monoclinic Ag<sub>5</sub>InF<sub>8</sub> (space group C2/m) was studied in GGA-PBEsol (remark: doubtful: the gap is so narrow that the bands may be inverted), where its electron effective mass equals 0.52 mₑ.
cubic Sr<sub>2</sub>LaFeO<sub>6</sub> (space group Fm-3m) was studied in EV93 (remark: not the ground state), where its electron effective mass equals 1.14 mₑ.
Within HSE12, monoclinic CsRbK<sub>2</sub>Cd<sub>4</sub>As<sub>4</sub> (space group C2/m) is found to have an electron effective mass of 0.06 mₑ.
Within GGA-PBEsol, tetragonal Ga<sub>4</sub>AlSb<sub>5</sub> (space group I-4) is found to have an electron effective mass of 0.02 mₑ.
rhombohedral Ge<sub>7</sub>SSe<sub>5</sub>Te (space group R3m) was studied in r²SCAN (remark: doubtful: it relaxed to a cell whose proportions differ from the given one's by over 8%), where its electron effective mass equals 0.25 mₑ.
Within r2SCAN+D3(BJ), Ga3BP3Bi (space group Amm2) is found to have an electron effective mass of 0.19 mₑ.
Within HSE, Ge2SO3 (space group P21) is found to have an electron effective mass of 0.45 mₑ.
Within PBEsol+SOC, cubic TaIrGe (space group F-43m) is found to have an electron effective mass of 0.25 mₑ.
Within optB88-vdW, triclinic Al<sub>2</sub>Sn<sub>3</sub>SiO<sub>11</sub> (space group P1) is found to have an electron effective mass of 0.41 mₑ.
Within GGA-PBEsol, Sr2ZnTeO6 (space group C2/m) is found to have an electron effective mass of 0.38 mₑ.
orthorhombic SrO<sub>3</sub> (space group Aea2) was studied in mBJ, where its electron effective mass equals 1.47 mₑ.
Within LDA, cubic zinc hexafluorotitanate (space group Fm-3m) (remark: doubtful) is found to have an electron effective mass of 6.16 mₑ.
tetragonal Cs<sub>3</sub>AgAuCl<sub>2</sub>Br<sub>3</sub> (space group I4mm) was studied in HSE, where its electron effective mass equals 0.41 mₑ.
monoclinic Ca<sub>6</sub>Se<sub>4</sub>S (space group C2) was studied in r2SCAN+D4 (remark: doubtful), where its electron effective mass equals 0.58 mₑ.
rhombohedral CsAgBr<sub>2</sub> (space group R-3m) was studied in GGA-PBEsol, where its electron effective mass equals 0.28 mₑ.
trigonal ScIn<sub>2</sub>N<sub>3</sub> (space group P-3m1) was studied in SOGGA, where its electron effective mass equals 0.16 mₑ.
monoclinic FrRbAg<sub>2</sub>TeSe (space group C2/m) was studied in r2SCAN+D4+SOC, where its electron effective mass equals 0.09 mₑ.
trigonal NaSrIrH<sub>6</sub> (space group P3m1) was studied in r2SCAN+rVV10, where its electron effective mass equals 0.94 mₑ.
Within LDA, rhombohedral RbClF<sub>2</sub> (space group R-3m) is found to have an electron effective mass of 1.34 mₑ.
Within r²SCAN, orthorhombic ZnHgS<sub>2</sub> (space group Pmn2<sub>1</sub>) is found to have an electron effective mass of 0.13 mₑ.
Within GGA-PBEsol, tetragonal BaMgSnSe<sub>4</sub> (space group P4/nbm) is found to have an electron effective mass of 0.30 mₑ.
monoclinic Cs<sub>2</sub>K<sub>2</sub>Cd<sub>4</sub>AsP<sub>3</sub> (space group Cm) was studied in r²SCAN, where its electron effective mass equals 0.07 mₑ.
monoclinic LiCuGa<sub>2</sub>Se<sub>2</sub>S<sub>2</sub> (space group C2) was studied in rMS-RPBEl, where its electron effective mass equals 0.20 mₑ.
Within GGA-PBEsol, orthorhombic MgP<sub>2</sub> (space group Pna2<sub>1</sub>) is found to have an electron effective mass of 0.49 mₑ.
Within AM05, triclinic CsKSb<sub>2</sub>STe<sub>2</sub>Se (space group P1) is found to have an electron effective mass of 0.77 mₑ.
monoclinic Hg<sub>3</sub>ZnSeS<sub>2</sub>Te (space group Cm) was studied in HSE, where its electron effective mass equals 0.05 mₑ.
tetragonal CsNaZn<sub>2</sub>P<sub>2</sub> (space group P4mm) was studied in r²SCAN, where its electron effective mass equals 0.17 mₑ.
Within HSE, cubic Ba<sub>2</sub>GaSbO<sub>6</sub> (space group Fm-3m) is found to have an electron effective mass of 0.20 mₑ.
rhombohedral HgCd<sub>5</sub>S<sub>4</sub>Te<sub>2</sub> (space group R3) was studied in v2-sregTM, where its electron effective mass equals 0.09 mₑ.
Within optB88-vdW, rhombohedral Ga<sub>3</sub>AlN<sub>3</sub>P (space group R3m) (remark: doubtful: the gap is so narrow that the bands may be inverted) is found to have an electron effective mass of 0.19 mₑ.
rhombohedral Al<sub>6</sub>TeO<sub>12</sub> (space group R-3) was studied in r²SCAN, where its electron effective mass equals 0.57 mₑ.
Within HSE12s, orthorhombic YScAg<sub>2</sub>S<sub>4</sub> (space group Cmm2) is found to have an electron effective mass of 0.65 mₑ.